First-principles data

We ran HSE06 on Au on Ti's site in tetragonal SrTiO3 (space group I4/mcm) (charge 0, spin 1/2, about C1 symmetry, nucleus: O with 1 Au at 1.98 Å, 1 Ti at 2.00 Å and 3 Sr at 2.59 to 2.84 Å, 1.98 Å from the atom with the most spin, mean of 2 alike) (remark: this charge is never the stable one; some of the distortion may be the host's own) and found that its l = 1 component of the spin population in the atom's PAW sphere is 0.021 electrons.

We ran r2SCAN on P_Ti at the coincidence-site interface between C54 TiSi2(001) and WC-structure TaN(0001) terminated by Ta (substituting at Ti site lying 0.7 Å from the interface plane, 1 solute per 1.38 nm² of interface area, 7:19 surface unit-cell matching, 4.2° relative rotation, TaN strains -1.2% and -1.8%, a ≤ b ≤ c axis order) (remark: not checked against measurements; an idealized interface, with no sites tried inside the TaN; the host has moments that may be an artifact; the solute relaxes over 1 Å off that site) and found that its solute segregation energy, referenced to a substitutional site in bulk TiSi2 (negative values favour segregation) is -1.81 eV.

When Be on C's site in C (space group Fd-3m) (charge +1, 3 unpaired electrons, no free-carrier scattering, 1e20 defects/cm³, 300 K, relaxation-time approximation) is calculated with HSE06 (partly with r2SCAN force constants) + T-matrix and Boltzmann transport (remark: the same calculation in r2SCAN missed its lab check on dopants that give free carriers; leaves out scattering by the defect's spin or reorientation; from a small supercell, whose images affect the defect strongly), the vibrational frequency below which modes carry 50% of the phonon heat flux is 6.7 THz and the phonon mean free path at 50% cumulative thermal conductivity is 1300 nm.

We ran rev-vdW-DF2 on an ordered monolayer of the thiol C6H6S (R-SH → RS* + ½ H2, R = phenyl) on bare θ-TaN(0001), ending in Ta (4.48 molecules per nm², 2 per cell) (remark: a ring has leant over, and binds through its carbons) and found that its mean number of surface anchoring bonds is 9 per molecule, its mean molecule–substrate carbon–tantalum bond distance is 2.50 Å and its mean molecule–substrate sulfur–tantalum bond distance is 2.48 Å.

We ran transition-state theory on HSE06-D3(BJ)//r2SCAN+rVV10 with a ωB97M-V cluster correction on the etch step (*Si)2(*SiCl)SiCl + H2O(g) → (*Si)2SiCl(OH) + *SiHCl (H2O breaking the Si-Si dimer bond) on chlorine-passivated Si(100)-2×1 surface with one chlorine atom on each dimer atom (A_cell = 1.18 nm²) (remark: r2SCAN+rVV10 missed its lab check on barriers) and found that its log10 of the forward rate constant (s⁻¹) at 25 °C, starting from the adsorbed reactant is -12.9, its log10 of the forward rate constant (s⁻¹) at 250 °C, starting from the adsorbed reactant is -2.1 and its log10 of the forward rate constant (s⁻¹) at 600 °C, starting from the adsorbed reactant is 3.6.

When the reaction TiCl4 → TiCl3* + Cl* (dissociative adsorption) on bare monoclinic WO3(001) (1.08 nm² cell) is calculated with ωB97M-V//r2SCAN+rVV10 (remark: r2SCAN+rVV10 missed its lab check on barriers), the forward reaction barrier from the adsorbed state is 0.47 eV, the relative energy of the transition state (zero = separated reactants) is -0.57 eV, the barrier for the reverse reaction is 0.15 eV and the max(Ej − Ei) over all states i and later states j of the reaction path is 0.47 eV.

When a Ga atom (bonded to 5 O; 3.20 Å from the defect) at interstitial H (charge -1; as H on metal; nearest metals In at 1.9 Å, In at 2.2 Å, In at 2.7 Å, In at 2.8 Å and Ga at 2.9 Å) in amorphous oxide with a metal composition of In:Ga:Zn = 3:2:1 is calculated with LAK on r2SCAN geometries (remark: such values missed their lab check; a learned potential made the glass; usually not the lowest form at this charge), the ⁷¹Ga quadrupolar coupling constant C_Q is 15.5 MHz.

When the reaction O-H* + AlMe3 → O-AlMe2* + CH4 (first ligand exchange) on SiO2(0001) face of α-quartz with a geminal silanol density of 9.7 per nm² (in-plane supercell area 1.44 nm²) is calculated with ωB97M-V//r2SCAN+rVV10 (remark: r2SCAN+rVV10 missed its lab check on barriers), the forward reaction barrier from the adsorbed state is 0.80 eV, the relative energy of the transition state (zero = separated reactants) is -0.19 eV, the backward barrier from the adsorbed products is 1.96 eV and the energetic span δE, max(Ej − Ei) with state j after state i, desorption included is 0.80 eV.

When an individual Al adatom on Au(111) at +3% (tensile) in-plane biaxial strain is calculated with PBEsol (remark: the same calculation in r2SCAN+rVV10 missed its lab check on metal adatoms; the adatom is metastable, as it's lower once it enters or rearranges the surface), the adsorption energy referenced to the isolated gas-phase atom (negative if bound) is -3.993 eV.

When the reaction CH3CH2OH* → CH3CH2O* + H* on Ru(0001) precovered with 5.9 Cl per nm² (1.02 nm² cell) is calculated with harmonic transition-state theory on optB88-vdW//rev-vdW-DF2 (remark: the same calculation in rev-vdW-DF2 missed its lab check on clean surfaces' barriers; any barrier to entering the layer is left out), the log10 of the unblocked reaction probability per gas-surface encounter at 300 °C (no blocking by the layer) is -1.7.

We ran LAK on r2SCAN geometries on a Ga atom (bonded to 4 O; 3.86 Å from the defect) at interstitial H (charge +1; as a hydroxyl; nearest metals Ga at 2.3 Å, Ga at 2.4 Å, Ga at 2.5 Å, Ga at 2.6 Å and Ga at 3.4 Å) in amorphous GaZnO_x (Ga/Zn = 5/1) (remark: such values missed their lab check; a learned potential made the glass; includes a lasting rearrangement of the glass) and found that its ⁷¹Ga quadrupolar coupling constant C_Q is 21.7 MHz.

We ran G0W0@ωB97X-D3(BJ)//ωB97X-D3(BJ) on gaseous SiMe (name: methylsilicon) (remark: not checked against measurements) and found that its ionisation energy of occupied level 1, counted from the highest, degenerate levels grouped is 7.2 eV, its ionisation energy of occupied level 2, counted from the highest, degenerate levels grouped is 9.6 eV, its ionisation energy of occupied level 3, counted from the highest, degenerate levels grouped is 10.0 eV, its ionisation energy of occupied level 4, counted from the highest, degenerate levels grouped is 14.4 eV, its ionisation energy of occupied level 5, counted from the highest, degenerate levels grouped is 14.6 eV and its ionisation energy of occupied level 6, counted from the highest, degenerate levels grouped is 14.8 eV.

When 1H-WS2 monolayer, free-standing, with two side-by-side S vacancies in the upper S plane and one Sc atom is calculated with HSE06+rVV10 on r2SCAN+rVV10 geometries (remark: not checked against measurements), the activation energy for passing through the sheet from above, starting from the landing site is 5.36 eV and the through-layer migration barrier for an atom landing on the lower face, relative to its landing site is 3.20 eV.

We ran harmonic transition-state theory on optB88-vdW//rev-vdW-DF2 on the reaction MoH2Cp2* → MoHCp2* + H* on Mo(110) precovered with 11.4 H per nm² (slab cell with a surface area of 1.75 nm²) (remark: the same calculation in rev-vdW-DF2 missed its lab check on clean surfaces' barriers; an adsorbate's ring lies on the surface, and has nearly left its metal; an adsorbed state may be short-lived; may be too fast, as any rise to the separated fragments isn't counted) and found that its log10 of the forward rate coefficient in s⁻¹ at 200 °C is 12.1, its log10 of the forward rate coefficient in s⁻¹ at 300 °C is 12.3 and its log10 of the forward rate coefficient in s⁻¹ at 400 °C is 12.4.

We ran r2SCAN+rVV10 on the removal of one surface atom as SiH4(g) on H-covered buckled-dimer Si0.5Ge0.5(100)-p(2×2) (3.3 H per nm², starting from the bare surface) (1.23 nm² slab cell) (remark: not checked against measurements; an upper bound; one random arrangement of the alloy) and found that its minimum removal energy over the sites sampled, any ligands coming from the surface is 4.74 eV.

When the reaction TiO(CH3CH(CH3)O)3* → TiO(CH3CH(CH3)O)2* + CH3CH(CH3)O* on N/Ti-terminated TiN(100) is calculated with r2SCAN+rVV10//rev-vdW-DF2 (remark: the same calculation in rev-vdW-DF2 missed its lab check), the reaction barrier measured from the adsorbed reactant is 1.54 eV.

We ran optB86b-vdW on r2SCAN geometries on vacancy-assisted Bi migration in zirconium nitride ZrN (space group Fm-3m) (occupying the Zr lattice site, associated with a missing Zr atom) (remark: not checked against measurements; activation energies built on it missed their lab check) and found that its migration barrier in all three dimensions is 4.29 eV and its highest saddle-point energy for solute jumps, relative to the most stable solute–vacancy pair is 2.10 eV.

When an O atom (bonded to 3 Ga at 1.83 to 1.92 Å) in Ga2O3 in the amorphous state (quenched structure 8, no defects) is calculated with LAK on r2SCAN geometries (remark: such values missed their lab check; a learned potential made the glass), the nuclear quadrupole coupling constant C_Q of ¹⁷O is 4.42 MHz.

When Br migration by the interstitial mechanism in Ni2Al3 (space group P-3m1) (at rest Br takes a site of Ni and pushes that atom out, in the fastest direction, within the (001) plane, under 1 bar each of HBr and H2, as if the solution stayed dilute and no compound formed) is calculated with RPBE + harmonic transition-state theory on rescaled r2SCAN geometries and vibrations (remark: not checked against measurements; the lowest interstitial has a host atom off its site, which may take a high barrier to reach; one saddle of the network is mostly a move of host atoms, with an assumed prefactor; reaching this path from the most stable site may cost more), the common logarithm of the permeability coefficient in atoms per metre per second at 100 °C is -45.6, the common logarithm of the permeability coefficient in atoms per metre per second at 400 °C is -17.7 and the common logarithm of the permeability coefficient in atoms per metre per second at 800 °C is -4.7.

We ran PBEsol on r2SCAN geometries on vacancy-assisted Os migration in nickel silicide Ni2Si (space group Pnma) (substitutional on the Ni site, paired with a Ni vacancy, b < a < c setting) (remark: not checked against measurements; activation energies built on it missed their lab check) and found that its Em along [010] is 1.76 eV, its upper estimate of the hopping barrier for two-dimensional migration within the (100) plane is 2.44 eV, its upper bound on the migration barrier for three-dimensional diffusion is 2.94 eV and its highest saddle-point energy for solute jumps, relative to the most stable solute–vacancy pair is 1.76 eV.

We ran PBEsol on a single Ta adatom at a triangular-microfacet step edge (B step) on the (111) face of Pd (remark: the same calculation in r2SCAN+rVV10 missed its lab check on metal adatoms; the program warned about an electronic state; one such structure, met by chance) and found that its adsorption energy referenced to the free atom, for the incorporated or reconstructed state is -10.898 eV.

When the Ta-on-Mo substitutional defect in unsupported monolayer 2H-MoS2 subjected to 2% equibiaxial compression is calculated with HSE06 (remark: the spin is unsure; such sites, shapes and spins missed their lab check), the net spin polarization N_↑ − N_↓ in the +1 charge state is 2 μ_B.

When an O atom (bonded to 2 In and 1 Zn at 1.88 to 2.10 Å) in amorphous oxide with a metal composition of In:Ga:Zn = 2:1:2 (quenched structure 7, no defects) is calculated with r2SCAN with semicore states (remark: such values missed their lab check; a learned potential made the glass), the nuclear quadrupole coupling constant C_Q of ¹⁷O is -4.00 MHz.

When W at an interstitial site in baddeleyite-type HfO2 is calculated with r2SCAN, the Bader charge of the W atom in charge state -1 is 0.63 e and the Bader charge of the W atom in charge state -2 is 0.38 e.

We ran HSE06 on r2SCAN geometries on an O atom (bonded to 2 Ga and 1 Zn; 2.96 Å from the defect) at interstitial H (charge -1; as H on metal; nearest metals Zn at 1.8 Å, In at 2.0 Å, Zn at 2.0 Å, Ga at 3.1 Å and Zn at 3.6 Å) in amorphous oxide with a metal composition of In:Ga:Zn = 1:3:2 (remark: such values missed their lab check; a learned potential made the glass; usually not the lowest form at this charge; includes a lasting rearrangement of the glass) and found that its nuclear quadrupole coupling constant C_Q of ¹⁷O is 5.21 MHz.

We ran r2SCAN on PBEsol geometries on amorphous-phase Co35Ti65 (liquid-quenched, initial magnetic moments all aligned) (remark: some moments ended antiparallel, which may not be the lowest order; this functional tends to overestimate metals' moments; a learned potential made the glass) and found that its mean on-site moment magnitude is 0.10 μ_B and its maximum on-site moment magnitude is 1.06 μ_B.

We ran HSE06 on r2SCAN geometries on a Ga atom (neighbours O at 1.86, 1.88, 1.94 and 2.17 Å; H at 1.64 Å; nearest metal Ga at 3.00 Å; 1.64 Å from the defect) at an O vacancy holding one H (charge -1; as H on metal; the missing O was bonded to 1 In and 2 Ga; nearest metals In at 1.8 Å, Ga at 1.8 Å, Ga at 2.4 Å, Ga at 3.2 Å and Ga at 3.3 Å) in amorphous oxide with a metal composition of In:Ga:Zn = 1:4:1 (remark: such values missed their lab check; a learned potential made the glass; metals trap two of the electrons, and in HSE06 such forms are almost never as stable as charge +1) and found that its ⁷¹Ga quadrupolar coupling constant C_Q is -16.4 MHz and its asymmetry parameter of the nuclear quadrupole interaction is 0.78.

When a Si atom (bonded to 4 O at 1.58 to 1.79 Å; 2.3 Å from the defect's centre; 6.2 Å into the amorphous SiO2 from the other interface) at an O vacancy (charge +2; 6.2 Å into the amorphous SiO2 from the interface) in a stack of monoclinic HfO2(001) on amorphous SiO2 is calculated with HSE06 ΔSCF (remark: atoms' shifts narrowly missed their lab check; one small model of the interface; includes a wider rearrangement of the stack; not converged with the cell's size; the frozen core made Si's shifts 12% too large in test molecules), the defect-induced shift in the Si 2p binding energy of the same atom is 1.79 eV.

When an ordered monolayer of the phosphonic acid C12H27O3P (R-PO(OH)2 → RPO3* + H2, R = dodecyl) on bare (110) surface of NiAl is calculated with r2SCAN+rVV10 on rev-vdW-DF2 geometries (remark: not checked against measurements; a small difference, which magnifies errors; at one density or more, the molecules pull a cation off the surface, and may etch it), the ΔE_rxn per additional molecule for a coverage change from 3.46 to 4.33 nm⁻² (exothermic if negative) is 0.0 eV.

We ran PBE0-D3(BJ) on the gas-phase reaction CH3C(CH3)NCHCH2 → CH3C(CH3)NH + C2H2 (remark: not checked against measurements) and found that its heat of reaction, ΔH, at 298 K is 171.3 kJ/mol and its reaction entropy at 298 K and 1 bar is 148 J/(mol K).

When a C-for-Zn substitution in zinc-blende ZnSe (zero net charge) is calculated with HSE06 (partly with r2SCAN force constants) + T-matrix and Boltzmann transport (remark: the same calculation in r2SCAN missed its lab check; from a small supercell, whose images affect the defect strongly), the defect concentration for a 10% reduction in lattice thermal conductivity at 300 K is 5e+18 cm⁻³ and the defect concentration for a 50% reduction in lattice thermal conductivity at 300 K is 9.5e+19 cm⁻³.

When an As-for-Mg substitution in ordered Mg0.75Cd0.25Te (space group P-43m) (chemically ordered alloy, elemental reservoirs (Δμi = 0 for all species)) is calculated with r2SCAN+rVV10 with HSE06 band edges (remark: not checked against measurements), the ΔHf (EF = E_VBM + Eg/2) is 3.44 eV and the stable charge state q at midgap EF is 1 e.